Computed values

TiMoN2 in R-3m by MACE-MPA-0 (machine-learned potential) → min. optical phonon freq. at Γ (imag. as negative) -118.7 cm-1
ordered In0.5Ga0.5P0.5As0.5 in P3m1 by PBEsol+D3 → min. optical phonon freq. at Γ (imag. as negative) 44.68 cm-1
HfSiC2 in P6_3mc by PET-OMAD-S (machine-learned potential) → min. optical phonon freq. at Γ (imag. as negative) 44.47 cm-1
NbMoRu6 in P4/mmm by PW91 → min. optical phonon freq. at Γ (imag. as negative) 127.1 cm-1
CaZnO2 in P3m1 by rigid-ion Morse (force field) → min. optical phonon freq. at Γ (imag. as negative) 84.05 cm-1
PbTiO2S in P4mm by PBE → min. optical phonon freq. at Γ (imag. as negative) 90.80 cm-1, mean electronic dielectric constant ε_∞ 8.516
BeSeO4 in I-4, lattice fixed to that of BeSO4 by PBEsol → min. optical phonon freq. at Γ (imag. as negative) 191.2 cm-1, mean electronic dielectric constant ε_∞ 2.997, directionally averaged long-wavelength refractive index 1.731, birefringence (n_e − n_o) 0.027; vs experimental value: unstrained BeSeO4 (phase not stated): refractive index 1.542 (at 589 nm, only one index listed)
PbTiS4 in Cmmm by MACE-MPA-0 (machine-learned potential) → min. optical phonon freq. at Γ (imag. as negative) -62.81 cm-1
TaSbSe5 in I4mm by MACE-MPA-0 (machine-learned potential) → min. optical phonon freq. at Γ (imag. as negative) -40.57 cm-1
Pd2SeTe in P-6m2 by PET-OMAD-S (machine-learned potential) → min. optical phonon freq. at Γ (imag. as negative) 84.44 cm-1
ordered Cs0.25K0.75Cl in Pm-3m, (001) biaxial strain, ε = -1.6% by PBE → min. optical phonon freq. at Γ (imag. as negative) 28.63 cm-1
Zn3S2Se in P3m1 by PBEsol → min. optical phonon freq. at Γ (imag. as negative) 33.03 cm-1, mean electronic dielectric constant ε_∞ 6.526, directionally averaged long-wavelength refractive index 2.555